First-principles data

According to transition-state theory on rev-vdW-DF2//r2SCAN+rVV10, the etch step (*O)SiF3 + CF2(g) → SiF3-CF2-*O (CF2 inserting into the Si-O back bond; once the site has reacted with 2 HF) on α-cristobalite SiO2(101) with 4.9 F per nm² (1.63 nm² cell) (remark: r2SCAN+rVV10 missed its lab check on barriers) has a base-10 logarithm of the reaction rate in s⁻¹ per unoccupied site, starting from the gaseous reactant at 1 Torr and 25 °C of -6.7, a base-10 logarithm of the reaction rate in s⁻¹ per unoccupied site, starting from the gaseous reactant at 1 Torr and 250 °C of -3.7, a base-10 logarithm of the reaction rate in s⁻¹ per unoccupied site, starting from the gaseous reactant at 1 Torr and 600 °C of -1.9, a log10 of the rate constant in s⁻¹ for reaction from the adsorbed state at 25 °C of -2.6, a log10 of the rate constant in s⁻¹ for reaction from the adsorbed state at 250 °C of 3.1 and a log10 of the rate constant in s⁻¹ for reaction from the adsorbed state at 600 °C of 6.1.
At the transition-state theory on r2SCAN+rVV10 level, the etch step (*O)(*Si)(*SiH)SiH + HCl(g) → (*Si)(*SiH)SiHCl + *OH (HCl breaking the Si-O back bond; O inserted in one of its back bonds) on silicon (100) surface in the 2×1 reconstruction with one hydrogen atom at each end of every dimer (simulation box with 1.18 nm² in-plane area) (remark: this method missed its lab check on barriers) shows a base-10 logarithm of the reaction rate in s⁻¹ per unoccupied site, starting from the gaseous reactant at 1 Torr and 25 °C of -11.1, a base-10 logarithm of the reaction rate in s⁻¹ per unoccupied site, starting from the gaseous reactant at 1 Torr and 250 °C of -5.3, a base-10 logarithm of the reaction rate in s⁻¹ per unoccupied site, starting from the gaseous reactant at 1 Torr and 600 °C of -2.1, a log10 of the rate constant in s⁻¹ for reaction from the adsorbed state at 25 °C of -6.1, a log10 of the rate constant in s⁻¹ for reaction from the adsorbed state at 250 °C of 1.6 and a log10 of the rate constant in s⁻¹ for reaction from the adsorbed state at 600 °C of 5.6.
At the transition-state theory on HSE06-D3(BJ)//r2SCAN+rVV10 with a ωB97M-V cluster correction level, the reaction Si2H6(g) → SiH3* + SiH3* (dissociative adsorption) at the two atoms of one dimer (bare Ge and bare Ge) on otherwise H-terminated Si0.5Ge0.5(001)-(2×1), coherently strained to Si (−2.0% strain) (slab model with a 2.36 nm² lateral cell) (remark: r2SCAN+rVV10 missed its lab check on barriers; one random arrangement of the alloy) shows a log₁₀ of the rate of crossing the barrier from the gas, per free site, in s⁻¹, at p = 1 Torr and T = 400 °C of 1.8, a log₁₀ of the rate of crossing the barrier from the gas, per free site, in s⁻¹, at p = 1 Torr and T = 600 °C of 1.8, a log₁₀ of the rate of crossing the barrier from the gas, per free site, in s⁻¹, at p = 1 Torr and T = 800 °C of 1.8, a log₁₀ of the rate of crossing the barrier from the gas, per free site, in s⁻¹, at p = 1 Torr and T = 1000 °C of 1.8, a log10 of the rate constant in s⁻¹ from the adsorbed state at 400 °C of 8.3 and a log10 of the rate constant in s⁻¹ from the adsorbed state at 600 °C of 9.1.
At the transition-state theory on r2SCAN+rVV10 level, the etch step (*Ge)3GeCl + NH3(g) → (*Ge)3Ge(NH2) + HCl(g) (NH3 replacing Cl) on Cl-terminated Ge(111) (one Cl per surface Ge atom) (simulation box with 1.25 nm² in-plane area) (remark: this method missed its lab check on barriers; other bonds change too) shows a base-10 logarithm of the reaction rate in s⁻¹ per unoccupied site, starting from the gaseous reactant at 1 Torr and 25 °C of -6.5, a base-10 logarithm of the reaction rate in s⁻¹ per unoccupied site, starting from the gaseous reactant at 1 Torr and 250 °C of -3.0, a base-10 logarithm of the reaction rate in s⁻¹ per unoccupied site, starting from the gaseous reactant at 1 Torr and 600 °C of -1.0 and a log10 of the rate constant in s⁻¹ for reaction from the adsorbed state at 25 °C of 0.0.